- Zn$_3$Ta (P4/mmm): SevenNet-0 (machine-learned potential) (remark: doubtful: it relaxed to a cell whose proportions differ from the given one's by over 8%) softest optical mode frequency at q = 0 (negative if unstable) 72.67 1/cm
- Sr$_2$Ge$_4$Te$_5$S (C2/m): PBEsol (remark: doubtful) m$_h$* (harmonic average over directions) 0.143 m_0
- TaGaBa$_2$O$_6$ (Fm$\bar{3}$m): r²SCAN formation energy -3.01 eV/atom
- GaLi$_3$Ca$_2$ (Cm): PET-OMat-S (machine-learned potential) volume per atom 24.9 A^3/atom